First-principles data

NaAgCd2In2S6 in Pm by DFT (PBEsol) → Cd–neighbour distance averaged over the 4 closest atoms 2.528 angstrom
Cd3ZnS3Te in Pm by DFT (PBEsol) → Cd–neighbour distance averaged over the 4 closest atoms 2.574 angstrom
ZnCdHg4S2Se4 in Cm by DFT (PBEsol) → Cd–neighbour distance averaged over the 4 closest atoms 2.577 angstrom, Zn–neighbour distance averaged over the 4 closest atoms 2.399 angstrom
Zn5Cd3S2Se4Te2 in Cm by hybrid DFT (HSE06) → Cd–neighbour distance averaged over the 4 closest atoms 2.650 angstrom, Zn–neighbour distance averaged over the 4 closest atoms 2.514 angstrom